Calculated properties

Within r²SCAN+rVV10, C7H13NO4 (Pc) is found to have an electron effective mass of 5.00 mₑ. C6H8CuN10O2 (P21/c) was studied in r²SCAN+rVV10, where its depth of the opposite-spin VBM below the overall VBM equals 0.20 eV and its fully spin-polarised energy range at the bottom of the conduction band equals 2.05 eV. Ag2CuZn9 (P-1) was studied in r²SCAN, where its EFG tensor eigenvalue V_zz for Cu equals 2.50 ×10²¹ V/m², its copper electric field gradient (EFG) asymmetry parameter equals 0.77, its magnitude of C_Q(Cu) equals 13.3 MHz, its highest zero-field quadrupole resonance frequency of the Cu nuclei equals 7.28 MHz, its EFG tensor eigenvalue V_zz for Ag equals 4.04 ×10²¹ V/m² and its silver electric field gradient (EFG) asymmetry parameter equals 0.65. Within r²SCAN, Al3AuBa2 (Fmmm) is found to have a wavelength at the reflectance minimum of 460 nm and a reflectivity at the dip of 36 %. Within r²SCAN, Au2GaSnSr (P4/nmm) is found to have a formation energy per atom of -0.61 eV atom⁻¹. Within r²SCAN, GeRh5Sc2Si2 (P4/mbm) is found to have an EFG tensor eigenvalue V_zz for Sc of 3.01 ×10²¹ V/m², a scandium electric field gradient (EFG) asymmetry parameter of 0.27, a magnitude of C_Q(Sc) of 16.0 MHz, a highest zero-field quadrupole resonance frequency of the Sc nuclei of 3.41 MHz, an EFG tensor eigenvalue V_zz for Si of -2.02 ×10²¹ V/m² and a silicon electric field gradient (EFG) asymmetry parameter of 0.07. CuGaRhZn (Pmmm) was studied in r²SCAN, where its ρλ along the worst axis equals 9.22 ×10⁻¹⁶ Ω m². Co2MnO6Pa (P1) was studied in r²SCAN+U, where its absolute local spin moment on Co including SOC equals 2.53 μ_B, its absolute local spin moment on Mn including SOC equals 3.37 μ_B and its net spin magnetic moment including spin–orbit interaction equals 4.00 μB per formula unit. Ca2Na3Te6U (C2/m) was studied in r²SCAN+rVV10, where its electron effective mass m_e* at 3° from a equals 3.0 mₑ, its electron effective mass along b equals 4.0 mₑ and its electron effective mass in a direction tilted 3 degrees from the perpendicular to the ab plane equals 8.9 mₑ. Within r²SCAN, MgGaAlO4 (P4122) is found to have a magnitude of C_Q(Ga) of 5.25 MHz, a highest zero-field quadrupole resonance frequency of the Ga nuclei of 2.78 MHz, an EFG tensor eigenvalue V_zz for Al of -0.67 ×10²¹ V/m², an aluminum electric field gradient (EFG) asymmetry parameter of 0.85, a magnitude of C_Q(Al) of 2.37 MHz and a highest zero-field quadrupole resonance frequency of the Al nuclei of 0.642 MHz. Ca3Ga2Pd5 (P4/mbm) was studied in r²SCAN, where its mean atoms-in-molecules (AIM) charge on Ca equals 1.38 e, its mean atoms-in-molecules (AIM) charge on Pd equals -0.92 e and its mean atoms-in-molecules (AIM) charge on Ga equals 0.23 e. Within r²SCAN, ErNiSi2 (Cmcm) is found to have a formation energy per atom of -0.87 eV atom⁻¹. Within r²SCAN, HfLa2N5V (Cmc2_1) is found to have a shear elastic modulus of 62.3 GPa, an E of 162 GPa, a Poisson's ratio of 0.30, a density of 7.42 g/cc, a bulk modulus −V(∂P/∂V) of 135 GPa and a universal anisotropy index A^U of 1.2. Within r²SCAN, Ca3Si4 (Immm) is found to have an electronic DOS at the Fermi energy of 0.47 per eV per atom. Dy2NiMnO6 (P21/c) was studied in r²SCAN+U, where its site-projected moment m(Ni), neglecting 4f moments equals 1.65 μ_B and its site-projected moment m(Mn), neglecting 4f moments equals 2.70 μ_B. Within r²SCAN, GaNi3Ta2 (P6_3/mmc) is found to have a R(450 nm) of 58 %, a R(550 nm) of 57 %, a R(633 nm) of 55 % and a R(650 nm) of 55 %.